A neutral F vacancy in FeZrF6 in Fm-3m (32-atom cell, from the pure elements) was studied in r2SCAN (remark: doubtful: the run may have ended in a false, metastable or unconverged electronic or spin state), where its formation energy equals 5.2 eV.
The (1 0 0) face of tetragonal La-Pd-Au-Sn compound LaPdAuSn2 in P4/nmm (9.2-Å-thick slab) was studied in HSE06 (remark: doubtful: it includes the strain energy of another functional's geometry), where its surface energy equals 1.0 J/m2.
NbNi2Al in P63/mmc was studied in MS0, where its density of states within about 0.4 eV of the Fermi level equals 0.542 states/eV per atom.
A Ge-for-Al substitution (Ge(Al)) (site 2 of 2) in monoclinic Al2 As3 B3 Sb2 in C2 (1 in every 10 substituted) was studied in PBEsol (remark: doubtful: it relaxed to a cell whose proportions differ from the given one's by over 8%), where its density of states within about 0.4 eV of the Fermi level equals 0.218 states/eV per atom.
Within PET-MAD-S 1.6+D3(BJ) (machine-learned potential), hexagonal Bi1 F1 S1 in P6_3mc is found to have a formation energy of -1.4 eV/atom.
Within PBEsol, C substituting for N (site 1 of 3) in HfNb2N3 in P-6m2 (1 in 24) is found to have a density of states within about 0.4 eV of the Fermi level of 0.288 states/eV per atom.
Within OFR2, neutral Li at an interstitial site (Li(i)) in rhombohedral As2 S1 Se2 in R-3m (35-atom cell, chemical potentials of the pure elements) (remark: doubtful: it includes the strain energy of another functional's geometry) is found to have a formation energy of -0.8 eV.
Within TPSS, monoclinic HfNbTa6C4 (hafnium niobium tantalum carbide) in Cm (remark: doubtful: it includes the strain energy of another functional's geometry) is found to have a formation energy of -0.7 eV/atom.
tetragonal ordered CsCaP0.5As0.5 in P4mm was studied in PBEsol, where its shear modulus (Hill average) equals 12.06 GPa, its Young's modulus (Hill average) equals 30.77 GPa, its elastic constant C11 equals 47.76 GPa and its elastic constant C12 equals 7.72 GPa.
Within r²SCAN+SOC, a neutral Zn-on-Rh antisite defect (Zn(Rh)) in tetragonal Sc-Rh-Zn-Ga compound Sc2Rh4ZnGa in P4/mmm (32-atom supercell) is found to have a density of states within about 0.4 eV of the Fermi level of 0.266 states/eV per atom.
Se substituting for I (6-fold site) in AgHgSI in Pmma (1 in 8) was studied in MS0, where its net spin moment of the cell equals 0.998 μB and its largest spin moment on one atom equals 0.316 μB.
Within PET-OMat-S (machine-learned potential), the (110) surface of NiAu2Zn in P4mm (4.0 Å film) is found to have a surface energy of 1.0 J/m2.